First-principles data

dissociation of adsorbed RhCl3 into adsorbed RhCl2 and Cl on NH-precovered Rh(111) (7.9 NH per nm²), 1.01 nm² cell; rev-vdW-DF2 (remark: the layer rearranges into a higher form than its reference, and a lower one may exist); d_TS(Rh-Cl), breaking bond: 2.93 Å; magnitude of the TS imaginary frequency with the slab atoms held fixed: 95 1/cm; net QTAIM charge on the adsorbate in the transition state: -0.87 e; zero-point energy correction to the forward activation energy: -0.02 eV